Computed values

When Fe56B22P22 glass (at.%) is calculated with DFT (r2SCAN) (remark: a learned potential made the glass), the density is 6.323 g/cm^3, the average coordination number is 10.5, the mean bond length is 2.385 Å and the energy of formation ΔEf is -0.0543 eV per atom.
We ran DFT (r2SCAN) on amorphous Si53P21Zn19La7 oxide (remark: a learned potential made the glass) and found that its static relative permittivity is 6.18.
When Si0.54Al0.46O0.79N0.65 glass is calculated with r2SCAN with HSE06's shift (remark: a learned potential made the glass), the calculated Tauc gap is 5.00 eV and the n at 633 nm is 1.816.
We ran r2SCAN with HSE06's shift on amorphous Hf50Si41La9 oxide (remark: a learned potential made the glass) and found that its calculated Tauc gap is 5.93 eV and its n at 633 nm is 1.837.
We ran r2SCAN+rVV10 on ZrO2–HfO2–TiO2 glass (52 mol% ZrO2, 28 mol% HfO2, 20 mol% TiO2) (remark: a learned potential made the glass) and found that its density is 6.393 g/cm^3, its E-modulus is 143 GPa, its cation coordination number (mean) is 6.43, its mean bond length is 2.094 Å and its energy of formation ΔEf is -3.61 eV per atom.
We ran r2SCAN+rVV10 on Ge47Sb14Te31Se8 glass (at.%) (remark: a learned potential made the glass) and found that its density is 5.494 g/cm^3, its E-modulus is 34.7 GPa, its average coordination number is 3.11, its mean bond length is 2.641 Å and its energy of formation ΔEf is 0.0603 eV per atom.
We ran DFT (r2SCAN) on (TiO2)0.479(Al2O3)0.198(HfO2)0.323 glass (remark: a learned potential made the glass) and found that its static relative permittivity is 17.5.
When Hf0.62Al0.38O1.34N0.31 glass is calculated with r2SCAN with HSE06's shift (remark: a learned potential made the glass), the calculated Tauc gap is 4.21 eV and the n at 633 nm is 2.084.
We ran r2SCAN+rVV10 on amorphous As29Ge5Te66 (remark: a learned potential made the glass) and found that its density is 5.411 g/cm^3, its E-modulus is 19.1 GPa, its average coordination number is 2.47, its mean bond length is 2.675 Å and its energy of formation ΔEf is 0.108 eV per atom.
We ran r2SCAN with HSE06's shift on amorphous As24Ge5Se66S5 (remark: a learned potential made the glass; this method failed a lab check: Tauc gap, between like materials) and found that its calculated Tauc gap is 1.64 eV.
We ran DFT (r2SCAN) on (La2O3)0.17(PbO)0.164(TeO2)0.667 glass (remark: a learned potential made the glass) and found that its static relative permittivity is 17.4.
We ran DFT (r2SCAN) on amorphous Sn74Ga14Ge6W6 oxide (remark: a learned potential made the glass) and found that its static relative permittivity is 13.3.